Computed values

Within r²SCAN on HSE06 geometries, scandium substituting for silicon complexed with a silicon antisite on the carbon site in 4H-silicon carbide (4H polytype, charge 0, spin 1/2, on the quasi-cubic site of C and the quasi-cubic site of Si, about C3v symmetry, nucleus: Si with 4 C at 1.90 Å, 3.22 Å from the atom with the most spin) (remark: the isotropic part lacks core polarization) is found to have an isotropic part of the ²⁹Si hyperfine tensor of -25.8 MHz and an anisotropic part b of the silicon-29 hyperfine interaction (where A∥ = a + 2b) of -0.31 MHz.
Within DD-PBE0 on HSE06 geometries, a substitutional gold dopant complexed with a substitutional tin dopant in silicon-I (charge 0, spin 1/2, about Cs symmetry, nucleus: Si with 4 Si at 2.36 Å, 3.82 Å from the atom with the most spin, mean of 2 alike) (remark: the isotropic part lacks core polarization) is found to have an isotropic part of the ²⁹Si hyperfine tensor of -20.1 MHz and an anisotropic part b of the silicon-29 hyperfine interaction (where A∥ = a + 2b) of -4.16 MHz.